DFT results

crystal, case, functional, remark, harmonic normal-mode frequency [cm-1]
otherwise H-terminated Si(001)-2×1, "band of the symmetric Si-H stretch of SiH3 bonded to Ge (one mode per cell) at the reacting site after the step SiH3CH3(g) → SiH3* + CH3* (at the two atoms of one dimer (bare Ge and bare Ge)), supercell cross-section 2.4 nm²", rev-vdW-DF2, the product may have lower forms, 2127
hydroxylated (101) face of α-cristobalite SiO₂ with 4.9 OH nm⁻² present as single silanols, "band of the bend of OH bonded to Si (mixed with the Si-O stretch of OH bonded to Si; one mode per cell) at the reacting site before the step O-HfCl3* + H2S → O-HfCl2(SH)* + HCl (earlier: HfCl4 binds at O-H and loses Cl as HCl), supercell cross-section 1.6 nm²", r2SCAN+rVV10, such values missed their lab check in r2SCAN+rVV10, 911